RPBE//rev-vdW-DF2 run on SiCl2(ads) → SiCl(ads) + Cl(ads) on Rh(111) at a CO precoverage of 7.9 nm⁻², slab area 1.01 × 10⁻¹⁴ cm² per cell (remark: not checked against measurements) finished: reaction energy (each species adsorbed separately) = -0.04 eV
optB88-vdW//r2SCAN+rVV10 run on amorphous SiO2 surface with an OH density of 4.1 nm⁻², reaction PhSH → SPh* + H* (by S-H scission, opening one of the surface's Si-O bonds; PhSH = benzenethiol), 1.45 nm² of surface per supercell (remark: not checked against measurements; one patch of a glass that a learned potential made; the slab has a lower form) finished: reaction energy (from the separated reactants to the adsorbed products) = 0.06 eV
HSE06-D3(BJ)//r2SCAN+rVV10 run on amorphous WO3 with 4.1 OH per nm² (a model of tungsten's native oxide), reaction O-H* + Ru(EtCp)2 → O-Ru(EtCp)* + EtCpH (Ru(EtCp)2 = bis(ethylcyclopentadienyl)ruthenium) at a full inhibitor layer of butylphosphonic acid (bound by BuPO3H2 + OH* → PC4H10O3* + H2O; 1.4 per nm²), less one molecule per cell,, 1.46 nm² cell (remark: not checked against measurements; one patch of a glass that a learned potential made) finished: reaction energy (from the separated reactants to the adsorbed products) = -0.07 eV
optB88-vdW//rev-vdW-DF2 run on scission of surface-bound CHCCCHCHC into surface-bound CHCHCCCH and a carbon adatom on the Ni/Si termination of NiSi(111) (remark: not checked against measurements; the surface itself rearranges) finished: reaction energy (each species adsorbed separately) = 0.02 eV